Simulation summary

- tetragonal GaIn2P2Sb (I-4m2), cadmium replacing indium (CdIn), on 1 of 10 sublattice sites: HSE06 (remark: doubtful: it includes the strain energy of another functional's geometry) ΔE_sub 0.54 eV
- monoclinic Al3In4Sb7 (Cm), bismuth replacing antimony (BiSb) (site 5 of 7), on 1 of 21 sublattice sites: r2SCAN+SOC (remark: doubtful: it includes the strain energy of another functional's geometry) ΔE_sub 0.49 eV
- tetragonal Al2PtHf2 (P4/mbm), gallium replacing aluminum (GaAl), on 1 of 16 sublattice sites: r²SCAN ΔE_sub -0.09 eV
- cubic RhNb3 (Pm-3n), lead replacing rhodium (PbRh), on 1 of 8 sublattice sites: GGA-PBEsol ΔE_sub 1.78 eV